First-principles data

tetragonal BPSe4 in I-4; DFT-LDA; volume: 21.4 Å³/atom
rock-salt HfC in Fm-3m, +3% uniaxial strain along [001]; DFT (r2SCAN); volume: 12.7 Å³/atom